First-principles data

* uncovered (110) surface of TiO2 in the rutile structure, etch step CH2F2(g) → CH2F (on 1 O and 1 Ti) + F (on 1 Ti) (CH2F2 breaking its C-F bond), 1.15 nm² slab cell: r²SCAN+rVV10 (remark: sensitive to the slab's thickness) fluorine-carbon distance in the transition-state geometry, for the bond that breaks 2.03 Å, ω_imag at the TS, lower bound on its absolute value 314 cm⁻¹
* clean p(2×2)-reconstructed Si(100) surface with buckled dimers, etch step COF2(g) → COF (on 2 Si) + F (on 1 Si) (COF2 breaking its C-F bond), 1.18 nm² slab cell: r²SCAN+rVV10 fluorine-carbon distance in the transition-state geometry, for the bond that breaks 1.62 Å, ω_imag at the TS, lower bound on its absolute value 305 cm⁻¹
* bare NiSi(010) slab (Miller indices referred to the Pnma cell with b shortest), etch step CH3F(g) → CH3 (on 2 Ni) + F (on 1 Si) (CH3F breaking its C-F bond), 1.13 nm² slab cell: r²SCAN+rVV10 (remark: the surface is metastable, as it has a lower form) fluorine-carbon distance in the transition-state geometry, for the bond that breaks 1.77 Å, ω_imag at the TS, lower bound on its absolute value 888 cm⁻¹
* amorphous InGaZnO4 with no adsorbates or capping groups, etch step CH2F2(g) → CH2F (on 1 O) + F (on 2 Zn) (CH2F2 breaking its C-F bond), A_cell = 1.16 nm²: r²SCAN+rVV10 (remark: one patch of a glass that a learned potential made) fluorine–carbon separation in the transition state for the bond that breaks 1.92 Å, lower bound on the wavenumber of the unstable (imaginary) mode at the TS 410 cm⁻¹
* bare Pt(111), etch step CHF3(g) → CHF2 (on 1 Pt) + F (on 1 Pt) (CHF3 breaking its C-F bond), 1.07 nm² cell: r²SCAN+rVV10 (remark: its electronic state is in doubt) fluorine-carbon distance in the transition-state geometry, for the bond that breaks 2.09 Å, ω_imag at the TS, lower bound on its absolute value 514 cm⁻¹
* clean Cu(111), etch step CF4(g) → CF3 (on 1 Cu) + F (on 3 Cu) (CF4 breaking its C-F bond), 0.88 nm² slab cell: r²SCAN+rVV10 fluorine-carbon distance in the transition-state geometry, for the bond that breaks 1.99 Å, ω_imag at the TS, lower bound on its absolute value 383 cm⁻¹
* bare monoclinic HfO2(-111), etch step CH3F(g) → CH3 (on 1 O) + F (on 1 Hf) (CH3F breaking its C-F bond), 1.31 nm² cell: r²SCAN+rVV10 fluorine-carbon distance in the transition-state geometry, for the bond that breaks 1.95 Å, ω_imag at the TS, lower bound on its absolute value 574 cm⁻¹